Computed values

Calculations on RhSCl in F-43m with r2SCAN+rVV10 yield a calculated electronic band gap of 1.19 eV.